Simulation summary

compound	space group	system	functional	remark	result
cyclo[CCHCHCHCH] adsorbed on Si-terminated PtSi(011) (axes b < a < c) precovered with 12.7 Pt per nm²	-	1.58 nm² cell	optB88-vdW//rev-vdW-DF2	the same calculation in rev-vdW-DF2 missed its lab check on clean surfaces; the surface itself rearranges; the layer rearranges into a lower form than its reference; an adsorbed state may be short-lived; the layer is metastable	formation energy (against CH4(g) and H2(g)) 5.58 eV; change in adsorption energy from the clean surface (positive if weaker) 0.29 eV
monoclinic hafnium dioxide	P2_1/c	pair made of a F substitutional on O and an In substitutional on Hf (F_O–In_Hf), charge -1, spin 1/2, on the O site with 3 Hf at a mean 2.08 Å, about C1 symmetry, nucleus: F with 2 Hf at 2.09 to 2.18 Å, 1 In at 2.28 Å and 1 O at 2.37 Å, part of the defect, 2.28 Å from the atom with the most spin	PBEsol on HSE06 geometries	this charge is never the stable one; in a test radical the isotropic part was over 25% off the all-electron value	isotropic ¹⁹F hyperfine coupling a 602 MHz; axial ¹⁹F hyperfine coupling b (A∥ = a + 2b) 37.2 MHz